First-principles data

| crystal | symmetry | case | method | remark | result |
|---|---|---|---|---|---|
| monoclinic TiPt3Cu2 | P2/m, No. 10 | - | r²SCAN+SOC | - | calculated band gap 0.00 eV |
| hexagonal LaIr | P6_3/mmc, No. 194 | Sr-on-La substitution, site fraction 1/16 | PET-MAD-S 1.6 (machine-learned potential) | - | substitution energy E_sub 1.60 eV |
| orthorhombic Zr5In | Cmmm, No. 65 | (010) face, film thickness 6.8 Å | r²SCAN+D3(BJ) | - | D(E) averaged from about 0.2 eV below to about 0.2 eV above EF 1.794 states/eV per atom |
| rhombohedral BaSrCuGe | R3m, No. 160 | (11-20) face, film thickness 10.8 Å | r2SCAN | - | mean nearest-neighbor separation 2.795 Å; slab thickness d between the centres of the outermost atoms 9.327 Å; shortest interatomic contact 2.387 Å |
| orthorhombic Ni5Ga6 | Immm, No. 71 | (001) face, film thickness 5.9 Å | GAM | doubtful: it includes the strain energy of another functional's geometry | E_surf 1.49 J/m^2 |
| triclinic SrMoN3 | P1, No. 1 | Ta-on-Mo substitution (site 1 of 2), site fraction 1/6 | AM05 | - | total spin magnetic moment of the cell 1 μ_B; maximum local spin moment 0.311 μ_B |
| hexagonal Zr3Ti3CoSe2 | P-62m, No. 189 | - | PBEsol | - | D(E) averaged from about 0.4 eV below to about 0.4 eV above EF 0.827 states/eV per atom; GH 79.76 GPa; isotropic Young's modulus in the Voigt–Reuss–Hill (VRH) scheme 202.3 GPa; elastic stiffness coefficient c11 236.1 GPa; elastic stiffness coefficient c12 89.47 GPa; elastic stiffness coefficient c13 106.4 GPa |
| cubic Nb6RhAu | Pm-3, No. 200 | neutral missing Au atom, 32-atom supercell | PBEsol | - | D(E) averaged from about 0.4 eV below to about 0.4 eV above EF 1.021 states/eV per atom |
| triclinic Ni2Sn2Sb | P-1, No. 2 | Bi-on-Sb substitution, site fraction 1/6 | BEEF-vdW | - | D(E) averaged from about 0.4 eV below to about 0.4 eV above EF 0.454 states/eV per atom |
| monoclinic ordered Cd0.2Hg0.4Zn0.4Te | Cm, No. 8 | neutral missing Hg atom (site 1 of 2), 30-atom supercell | LDA | - | calculated widest DOS gap near the Fermi level EF 0.230 eV; calculated energy gap between occupied and unoccupied states 0.000 eV |
| cubic SrCaSi | F-43m, No. 216 | (110) face, film thickness 5.2 Å | MS-PBEl | doubtful: it includes the strain energy of another functional's geometry | E_surf 0.56 J/m^2 |
| hexagonal ZrRhAs | P-62m, No. 189 | (10-10) face, film thickness 22.9 Å | PBEsol | doubtful: the cell's symmetry or starting geometry may have kept it from a lower structure | work function Φ 3.61 eV |
| Mg2NF | I41/amd | (110) surface, 7.4 Å film | r2SCAN | - | electron affinity (EA) 3.26 eV |
| cubic Hf6PtBi | Pm-3, No. 200 | neutral Bi on the Hf site, 32-atom cell, chemical potentials of the pure elements | HSE06 | doubtful: it includes the strain energy of another functional's geometry | ΔEf 0.82 eV |
| orthorhombic ruthenium diboride | - | (110) face, film thickness 7.3 Å | r2SCAN | - | D(E) averaged from about 0.2 eV below to about 0.2 eV above EF 0.328 states/eV per atom |
| hexagonal Ti4AlSiN2 | P-6m2, No. 187 | (11-20) face, film thickness 4.4 Å | LDA | - | D(E) averaged from about 0.2 eV below to about 0.2 eV above EF 0.769 states/eV per atom |
| rhombohedral Sc3Zr2N4 | R-3m, No. 166 | - | r2SCAN | - | formation energy -1.88 eV/atom |
| Sc8As3PSe4 | R-3m | - | PBEsol | - | D(E) averaged from about 0.4 eV below to about 0.4 eV above EF 0.397 states/eV per atom; frequency of the highest optical mode at Γ in the computed cell 331.6 cm^-1; energy of mixing ΔE_mix (reference states: Sc2AsSe and Sc2PSe, both in space group R-3m) 1.642 meV per atom |
| ZrP2O7 | Pnnm | (001) surface, 8.2 Å film | HSE03 | - | calculated band gap 3.07 eV |
| orthorhombic Cs2LiSb | Cmcm, No. 63 | (010) face, film thickness 8.7 Å | r2SCAN | - | ionization potential (IP) 1.39 eV |
| CoAg2Cu | R3m | - | r2SCAN | - | magnetic moment 0.48 μB per atom |
| monoclinic LaPdCuSn2 | P2_1/m, No. 11 | (010) face, film thickness 11.1 Å | AM05 | - | work function Φ 3.69 eV |
| tetragonal ordered ZrPdCuGa0.5Al0.5 | P-4m2, No. 115 | - | HSE06 | - | bulk modulus B0 146 GPa |
| TaNb2WS8 | P-6m2 | Se substituting for S (site 3 of 4), 1 in 32 | r²SCAN+rVV10+SOC | doubtful: the cells may differ in a second way, such as a distortion that only some of them made, so their differences needn't come from the stated change | D(E) averaged from about 0.4 eV below to about 0.4 eV above EF 0.477 states/eV per atom |